Simulation summary

At the GGA-PBE level, hexagonal TiMnNi2Ga2 [P63/mmc, no. 194] shows a magnetic moment of 0.4 μB per atom.

According to r²SCAN, trigonal intermetallic MnAu$_{4}$ [P$\bar{3}$m1, #164] has a magnetic moment of 0.0 μB per atom. Experimentally, MnAu4 (Ni4Mo type, I4/m) has a saturation moment per atom of 0.83 μB (extrapolated to 0 K).